compound & system & method & remark & result \\
\hline
(111)-oriented Si surface capped with H atoms & reaction AsH3(g) + H* → AsH2* + H2(g) (exchange with a surface group; the two bonds swap partners) at a surface Si atom, simulation box cross-sectional area: 1.15 nm2 & r2SCAN+rVV10 & not checked against measurements & energy of adsorption of the unreacted species (exothermic taken as negative) -0.13 eV; E(separated products) − E(separated reactants) -0.44 eV; reaction energy from isolated reactants to adsorbed products (before desorption) -0.47 eV; gaseous product desorption energy 0.03 eV \\
a-SiO$_2$ surface with an areal OH density of 4.1 × 10¹⁴ cm⁻² & reaction O-H* + SiH2(NHtBu)2 → O-SiH(NHtBu)2* + H2 (first ligand exchange), simulation box cross-sectional area: 1.45 nm2 & HSE06-D3(BJ)//r2SCAN+rVV10 with a ωB97M-V cluster correction & not checked against measurements; one patch of a glass that a learned potential made & energy of adsorption of the unreacted species (exothermic taken as negative) -1.37 eV; E(separated products) − E(separated reactants) -2.05 eV; reaction energy from isolated reactants to adsorbed products (before desorption) -2.12 eV; gaseous product desorption energy 0.08 eV \\
Si$_{0.5}$Ge$_{0.5}$(100) 2×1 with a single H bonded to each dimer atom & etch step (*Si)2(*SiH)GeH + H2O(g) → (*Si)2GeH(OH) + *SiH2 (H2O breaking the Ge-Si dimer bond), initial bond lengths at one Ge site: Ge–H 1.54 Å, Ge–Si 2.40, 2.41, 2.44 Å, cell area 1.22 nm² & RPBE//r2SCAN+rVV10 & not checked against measurements; one random arrangement of the alloy & adsorption energy of the unreacted molecule (negative = exothermic) 0.09 eV; energy of the product relative to the separated reactants 0.42 eV \\